Simulation summary

When the reaction O-H* + Hf(NMe2)4 → O-Hf(NMe2)3* + HNMe2 (Hf(NMe2)4 = tetrakis(dimethylamido)hafnium) at a full inhibitor layer of (dimethylamino)trimethylsilane (bound by SiMe3(NMe2) + H* → SiC3H9* + C2H7N; 2.5 per nm²), less one molecule per cell, on amorphous HfO₂ surface bearing 6.7 OH groups per nm² (surface cell area 1.19 nm²) is calculated with HSE06-D3(BJ)//r2SCAN+rVV10 (remark: not checked against measurements; one patch of a glass that a learned potential made), the ΔE, separated reactants → adsorbed products is -1.58 eV and the overall reaction energy, separated reactants to separated products is -1.64 eV.